DFT results

Pd$_2$CaAs$_2$P$_2$ (Immm) by BEEF-vdW => volume per atom 21.7 A^3/atom
MgCd3O4 (Cmmm) by r²SCANh => volume per atom 12.2 A^3/atom
parascandolaite (MgKF$_3$) by DFT-PBEsol => max. Γ phonon freq. (computed cell) 496.9 cm⁻¹
InGa2AlSb4 (P-42m), +2% biaxial strain in the (001) plane, other dimensions held by DFT (r2SCAN) (remark: without LO-TO splitting) => highest optical phonon frequency at Γ 292 cm⁻¹
Cd$_4$BeSSe$_4$ (R3m) by DFT-PBEsol => calculated band gap E$_g$ 0.76 eV
Li$_2$SiN$_2$ (I4/mmm) by DFT-PBEsol => hole effective mass m$_h$* harmonically averaged over directions 1.293 m_e, C$_{11}$ 63.45 GPa, C$_{12}$ 23.96 GPa, C$_{13}$ 39.74 GPa, C$_{33}$ 152.1 GPa
Rh2CoAl3 (P4/mmm) by hybrid DFT (HSE06) => calculated band gap E$_g$ 0.00 eV
Ga$_6$Ca$_4$O$_{13}$ (I-43m), lattice parameters set to Ca$_4$Al$_6$O$_{13}$ values by HSE12s => calculated minimum direct band gap 5.517 eV